Computed values

Within DFT (r2SCAN), Al5Y4Sr (P4/mmm) is found to have an interband part of Im ε(ω) at a photon energy of 3 eV of 14 and an interband part of Im ε(ω) at a photon energy of 5 eV of 4.0.